Computed values

r2SCAN+rVV10//rev-vdW-DF2 gives CH3OH adsorbed on Si-terminated C49-TiSi2(021) (axes a < c < b) (remark: the same calculation in rev-vdW-DF2 missed its lab check on binding energies) a harmonic-oscillator adsorption free energy at 10 Pa, 200 °C of 0.59 eV, a harmonic-oscillator adsorption free energy at 10 Pa, 300 °C of 0.82 eV and a harmonic-oscillator adsorption free energy at 10 Pa, 400 °C of 1.04 eV. r2SCAN on HSE06 geometries predicts that Li on Ga's site in wurtzite GaN (P63mc) (charge -1, spin 1/2, about C3v symmetry, nucleus: Ga with 4 N at 1.94 to 1.95 Å, 4.37 Å from the atom with the most spin, mean of 6 alike) (remark: the isotropic part lacks core polarization; in a test radical the isotropic part was over 25% off the all-electron value) has an A<sub>iso</sub>(⁶⁹Ga) of -9.56 MHz and a Ga-69 dipolar hyperfine constant A<sub>dip</sub> (A∥ = A<sub>iso</sub> + 2A_dip) of 0.86 MHz.